[r²SCAN+rVV10] In₆As₂Se₅S in P1: net magnetization = 0.00 μB/atom
[r²SCAN] cesium indium carbide CsInC₄ in P6/mmm: net magnetization = 0.00 μB/atom
[r²SCAN] silver nickel oxide AgNiO₂ in Pnma: net magnetization = 0.00 μB/atom
[r²SCAN] radium gallium nitride Ra₃GaN₃ in Cmcm: net magnetization = 0.00 μB/atom
[r²SCAN+rVV10] double perovskite Ba₂YBiO₆: net magnetization = 0.00 μB/atom
[r²SCAN] Fe₂CoRhPd intermetallic in I4mm: net magnetization = 1.87 μB/atom
[r²SCAN] TlV4Se6S2 in Cm (remark: the magnetic order is undecided): net magnetization = 0.39 μB/atom
[r²SCAN+D4] Sc3Ta2S10 in C2/m: net magnetization = 0.00 μB/atom